DFT results

Compound	Space group	Case	Theory	Surface energy per unit area [J/m^2]
(110)-oriented Mg8PtCd7Sn16P32 surface	P-4, No. 81	-	r²SCAN	0.74
YSbSi2As8Te6	P-1	(001) surface	r²SCAN	0.03
(110)-oriented AgCuSiSe3 surface	Cc, No. 9	-	r²SCAN	0.30
eulytite (bismuth orthosilicate)	-	(110) surface	r²SCAN	0.85
(0001)-oriented Sr2Mg12Mn4Rh9Pd8 surface	R3m, No. 160	-	r²SCAN+rVV10	1.07
GaSnTaO6	Pbcn	(011) surface	r²SCAN	1.48
(11-26)-oriented Zr4Mn3Fe3Co2 surface	R-3m, No. 166	-	r²SCAN	2.17
(H3O)UO2(HSeO3)(SeO4)	P21/c, No. 14	(10-2) surface	r²SCAN+D4	0.11
Ba4Ag3Si20	P-43n	(110) surface	r²SCAN	0.86
Sr8InSn7O24	P-1	(1-10) surface	r²SCAN	1.34
CdZnS2	R32	(10-14) surface	r²SCAN+rVV10	0.36
(110)-oriented L12 YPd3 surface	Pm-3m, No. 221	-	r²SCAN	1.63
(0001)-oriented RhZr2Te6 surface	R-3m, No. 166	-	r²SCAN	0.06
(201)-oriented La2Pt2In surface	P4/mbm, No. 127	-	r²SCAN+rVV10	1.12
(001)-oriented Fe3CoAl4 surface	P4/mmm, No. 123	-	r²SCAN	2.66
Ag2HgGeSe3S	Cm	(110) surface	r²SCAN+rVV10	0.40